O7Sn2Sr3 (space group Cmcm), O vacancy hopping, ion charge: -2, path: the easiest that leads in all three directions by r²SCAN on a learned potential's paths → migration barrier Em for 3D percolation 1.84 eV
PPtS (space group Pbcn) by r²SCAN+rVV10 → E_exf 25.8 meV/Å^2, E_exfoliation 69 meV/atom, monolayer E_vac − E_VBM 6.16 eV
BaS3 (space group P-421m), Br on the S site (BrS), Wyckoff site 4e at 0.18, 0.68, 0.48, growth conditions giving the lowest defect formation energy by r²SCAN+rVV10 with HSE06 band edges → E_form (EF at midgap) 1.18 eV
monoclinic Ba2O4Ti, Sm on the Ba site (SmBa), Wyckoff position 4e at (0.03, -0.0, 0.3) by r²SCAN with HSE06 band edges → number of unpaired spins in the +1 charge state (4f electrons not counted) 0.00, number of unpaired spins in the 0 charge state (4f electrons not counted) 1, number of unpaired spins in the -1 charge state (4f electrons not counted) 0.00, number of unpaired spins in the -2 charge state (4f electrons not counted) 1
Ba2LaNb0.75Bi0.25O6 (space group C2/m), random alloy by r²SCAN → average volume per atom 16.4 Å³ per atom
GdGe3Ni (space group Cmmm), (0 0 1) surface plane, terminated by GdGe over NiGe2 by r²SCAN → workfunction 3.64 eV
In5LaRh (space group P4/mmm), (1 0 1) surface plane, terminated by In over In and RhIn and, on the other side, terminated by La over In by r²SCAN → mean surface energy γ 1.01 J/m², mean surface stress (fxx + fyy)/2 (tension positive) 1.3 N/m
VF4 (space group P21/c) by r²SCAN+U+rVV10 → E_exf 16.1 meV/Å^2, E_exfoliation 42 meV/atom, monolayer E_vac − E_VBM 8.99 eV, χ (monolayer) 6.79 eV
monoclinic O2Zr, Ga on the Zr site complexed with La on the Zr site (GaZr–LaZr) by HSE06 → net spin moment at charge -2 0 μB
sillimanite (Al2O5Si), P on the Si site (PSi), growth conditions most conducive to defect formation by r²SCAN with HSE06 band edges → E_f(q = +1, EF = E_VBM) -3.19 eV, E_f(q = 0, EF = E_VBM) 2.17 eV, E_f(q = -1, EF = E_VBM) 7.90 eV
B2MgO4 (space group C2/c), (4 0 -1) surface plane, terminated by O over BO by r²SCAN → surface energy γ 0.98 J/m²
AlAuBa2 (space group R3m) by r²SCAN+rVV10 → magnetization M 0.16 μB per atom
Sr-åkermanite (MgO7Si2Sr2), (1 0 0) surface plane, terminated by O over Sr, from the bulk band edges by r²SCAN → E_vac − E_VBM 7.35 eV
MnO6Se2 (space group P21/c), (0 0 1) surface plane, terminated by O over Mn and, on the other side, terminated by O over Se by r²SCAN+U → mean surface energy γ 0.84 J/m², E − E_VBM of occupied surface states 0.97 eV, mean surface stress (fxx + fyy)/2 (tension positive) 0.3 N/m
TlI-type SSn, (1 3 1) surface plane, terminated by Sn over S, from the bulk band edges by HSE06 → E_vac − E_VBM 4.54 eV; vs observed: SSn (Pnma): ionisation energy = 4.71 eV (single crystal, 300 K, XPS)
Ga2TeS2 (space group I41md), (110) surface, ending in Ga over half a plane of S and Te, from the bulk band edges by HSE06 → E_vac − E_VBM 6.09 eV
Ga3RuY (space group Pm-3m), (1 1 0) surface plane, terminated by 2 Ga over Y2Ru2 by r²SCAN → workfunction 4.19 eV
Fe2.25V0.75Se4 (space group C2/m), random substitutional alloy by r²SCAN → heat of mixing 21.2 meV/atom, solid-solution interaction parameter W 0.264 eV per shared site, ρ_calc 5.90 g/cm^3, (V − V_Vegard)/V_Vegard -5.0 %
Al2InSb3 (space group Cc), Sb self-interstitial (Sb_i), growth conditions most conducive to defect formation by r²SCAN+rVV10 with HSE06 band edges (remark: further charges may be stable) → E_f(q = -3, EF = E_VBM) 8.16 eV
tetragonal SrTiO3 (space group I4/mcm), Ni on Ti's site by r²SCAN with HSE06 band edges (remark: further charges may be stable; By its imaginary polar vibration the perfect crystal would distort at 0 K, and these numbers are for the undistorted form) → emission FWHM at 300 K for electron capture in charge state 0 0.67 eV
As2GaLiNa2 (space group Cmce), (1 1 0) surface plane, terminated by Na over As and Li, from the bulk band edges by r²SCAN → CBM depth below vacuum 2.78 eV
Ag0.9Cu0.1InTe2 (space group I-42d), random substitutional alloy by r²SCAN+rVV10 → average nearest-neighbor distance d(Cu–Te) 2.59 angstrom, average nearest-neighbor distance d(Ag–Te) 2.77 angstrom
zircon-type HfO4Si, Si on the Hf site complexed with H in an interstitial position (Si_Hf–H_i) by HSE06 (remark: shallow levels aren't counted) → most positive stable charge state 2 e
Y2Mo1.5Ti0.5O7 (space group Fd-3m), random substitutional alloy by r²SCAN+U (remark: The cell didn't keep the structure that is given, since the atoms of one kind of site moved 0.10 Å together, so its values are those of a distorted form) → average magnitude of the local Mo spin moment (atomic spheres) 1.12 μB